Simulation summary

Compound	Space group	Case	Method	Result
cadmoselite (cadmium selenide)	-	(0001) biaxial strain, ε∥ = +2.4%, ε⊥ = 0	PET-OMAD-S (machine-learned potential)	strain energy 11.06 meV per atom; mean biaxial stress (tension positive) 2.486 GPa
HfReS3Se	P3m1	-	r2SCAN+rVV10	computed Eg 0.00 eV
MoSBr	F-43m	-	PBE	ΔEf -0.82 eV/atom
Co4CdB4Pb	Cmmm	-	PBE	ΔEf 0.01 eV/atom